r2SCAN+rVV10 predicts that AlS (space group R3m) has a ΔEf of -1.0 eV atom⁻¹.
PBE predicts that Cs4Pb4Sn5 (space group I4) (no spin) has a ΔEf of -0.2 eV atom⁻¹.
r2SCAN+rVV10 gives Cl2 Cs1 F1 Mn1 (space group R3m, no. 160) a ΔEf of -2.3 eV atom⁻¹.
r2SCANh predicts that Na3GaGeO5 (space group Pna21) has a ΔEf of -2.0 eV atom⁻¹.
r2SCAN+rVV10 gives ordered B2Se2.5S0.5 (space group P21/m, no. 11) a ΔEf of -0.2 eV atom⁻¹.
HSEsol predicts that Cd1 Na1 Sb1 (space group P63/mmc, no. 194) has a ΔEf of -0.3 eV atom⁻¹.
PBEsol predicts that Na3Li5F8 (space group F222) has a ΔEf of -2.8 eV atom⁻¹.
HSE06+D3 predicts that Cs1 F5 O1 W1 (space group I4mm, no. 107) has a ΔEf of -2.7 eV atom⁻¹.